{"compound": "tetragonal Sr₃Al₂O₆", "space_group": "#139", "method": "PBEsol", "effective mass of electrons [mₑ]": 0.55}
{"compound": "PbCd5Te3S3", "space_group": "P1", "method": "LDA", "effective mass of electrons [mₑ]": 0.16}
{"compound": "orthorhombic PbGe₃Sn₂S₂Se₄", "space_group": "#38", "method": "r²SCAN", "effective mass of electrons [mₑ]": 0.25}
{"compound": "orthorhombic K₂PtS₂", "space_group": "#36", "method": "r²SCAN", "effective mass of electrons [mₑ]": 0.75}